Simulation summary

MnAuSe2 (space group R-3m) by r2SCAN => EFG Vzz (Mn) 0.34 ×10²¹ V/m², asymmetry parameter η of the Mn EFG tensor 0.00, unsigned quadrupole coupling constant (QCC) of Mn 2.68 MHz, highest NQR transition frequency for Mn 0.804 MHz, EFG Vzz (Se) 5.16 ×10²¹ V/m², asymmetry parameter η of the Se EFG tensor 0.00
HfIn2Pd5 (space group I4/mmm) by r2SCAN => L* (CIELAB colour) 79, CIELAB a* -1, yellowness (b*) -5, colour coordinate C* (CIELAB) 6
SrAgSn3 (space group I4mm) by r2SCAN => density of states at the Fermi level with spin-orbit coupling 0.26 per eV per atom
CsF12Tl2V3 (space group R-3m) by r2SCAN+U => energy above hull (E_hull) 23 meV per atom, crystal density 4.99 g/cm³, energy of formation including the spin-orbit interaction -2.916 eV/atom
Ba3O6Sb (space group P21/c) by r2SCAN => shear elastic modulus 29.0 GPa, elastic modulus 78.7 GPa, Poisson's coefficient ν 0.36, crystal density 5.97 g/cm³, K 91.6 GPa, universal elastic anisotropy index 1.5
BO3SbSr3 (space group P63/mmc) by r2SCAN => B/G 1.49, longitudinal sound velocity 5.00 km/s, transverse sound velocity 2.98 km/s, average acoustic velocity 3.30 km/s, θD 355 K, minimum lattice thermal conductivity κ_min 0.80 W/(m K)
CaGa2Pt2Zr (space group P-3m1) by r2SCAN => mean Bader effective charge QB of Ca 1.44 e, mean Bader effective charge QB of Zr 1.76 e, mean Bader effective charge QB of Pt -1.67 e, mean Bader effective charge QB of Ga 0.07 e
CaCu3F12Li4 (space group Im-3) by r2SCAN => copper site moment 0.76 μ_B, fluorine site moment 0.06 μ_B
HfFe4Zn8 (space group I4/mmm) by r2SCAN => bandgap calculated with spin–orbit coupling (SOC) 0.00 eV
Ni7Sn (space group Fm-3m) by r2SCAN => N(EF) 0.80 per eV per atom
Bi3O7Ta (space group C2221) by r2SCAN => average electron effective mass 0.71 m₀
Ba2Ge3Zn5 (space group Ibam) by r2SCAN => reflectance at 450 nm 54 %, reflectance at 550 nm 52 %, reflectance at 633 nm 49 %, reflectance at 650 nm 48 %
BaPt2Ga3 (space group Cmcm) by r2SCAN => density of states at the Fermi level with spin-orbit coupling 0.38 per eV per atom
AgBaP (space group P-6m2) by r2SCAN+rVV10 => Ag–P nearest-neighbor distance 2.57 Å, Ba–Ag nearest-neighbor distance 3.42 Å
Au5Pd5V2 (space group P-1) by r2SCAN => V/N 15.9 Å³ per atom
AlW (space group P4/nmm) by r2SCAN => Drude plasma energy ħΩ_p 4.57 eV, r.m.s. Fermi speed 5.59 ×10⁵ m/s, ρ·λ 14.0 ×10⁻¹⁶ Ω m², minimum unscreened plasma frequency 2.99 eV, maximum plasma energy ħω_p 5.18 eV, best-axis ρλ 11.0 ×10⁻¹⁶ Ω m²
AuBrORb4 (space group I4mm) by r2SCAN+rVV10 => energy above hull (E_hull) 34 meV per atom, cohesive energy Ec 2.74 eV/atom, crystal density 4.24 g/cm³, energy of formation including the spin-orbit interaction -1.079 eV/atom
β-NaOH·4H2O by r2SCAN+rVV10 => O–H nearest-neighbor distance 0.97 Å, Na–O nearest-neighbor distance 2.30 Å
O6PdTeZn (space group P-31c) by GW (G0W0@r2SCAN) => calculated minimum direct band gap 3.32 eV, renormalisation factor Z at the valence-band maximum 0.73, CBM quasiparticle weight Z 0.75, bandgap calculated with spin–orbit coupling (SOC) 3.27 eV, calculated direct band gap with SOC 3.32 eV
Mg2NiAl3 (space group P63/mmc) by r2SCAN => asymmetry parameter η of the Al EFG tensor 0.36, unsigned quadrupole coupling constant (QCC) of Al 5.21 MHz, highest NQR transition frequency for Al 1.52 MHz
CeLa2Rb2S6 (space group C2/m) by HSE06 => calculated band gap 2.52 eV
FeHO4P (space group Pnma) by r2SCAN+U => total magnetic moment per atom 0.00 μ_B/atom
BiCSbSc4 (space group Cmcm) by r2SCAN => Drude plasma energy ħΩ_p 2.46 eV, r.m.s. Fermi speed 2.61 ×10⁵ m/s, ρ·λ 23.4 ×10⁻¹⁶ Ω m², minimum unscreened plasma frequency 2.01 eV, maximum plasma energy ħω_p 2.71 eV, best-axis ρλ 20.0 ×10⁻¹⁶ Ω m²
La9Bi5O5 (space group P4/n) by r2SCAN+rVV10 => compression modulus 69 GPa
B4FeU (space group Pbam) by r2SCAN => NN B–B separation 1.69 Å, Fe–B nearest-neighbor distance 2.22 Å, U–B nearest-neighbor distance 2.59 Å
CuNiScY (space group F-43m) by r2SCAN => ε′(633 nm) 0.63, absorptive part ε2 of the complex permittivity for 633 nm light 10
ZnTi6N4 (space group Cmcm) by HSE06 => calculated band gap 0.00 eV
Mo3VW4 (space group Immm) by r2SCAN => imaginary part of the interband dielectric function at 3 eV 24, imaginary part of the interband dielectric function at 5 eV 24
CaO12Rb4U3 (space group Im-3m) by r2SCAN shifted to the HSE06 gap => lowest photon energy with direct absorption coefficient α_dir ≥ 10 μm⁻¹ 4.28 eV, direct optical absorption coefficient α at λ = 589 nm 0.00 per μm, limiting efficiency of a 0.5-micrometre-thick solar cell based on the direct absorption spectrum 0.0 %
CHf2InZr (space group P4/mmm) by r2SCAN => mean imaginary part of the interband dielectric function from 800 to 2500 nm 16
β-LiO2Rh by r2SCAN => EFG Vzz (O) -2.58 ×10²¹ V/m², asymmetry parameter η of the O EFG tensor 0.00, unsigned quadrupole coupling constant (QCC) of O 1.60 MHz, highest NQR transition frequency for O 0.479 MHz
Ga9InMg2 (space group P4/mmm) by r2SCAN => imaginary part of the interband dielectric function at 3 eV 5.9, imaginary part of the interband dielectric function at 5 eV 1.5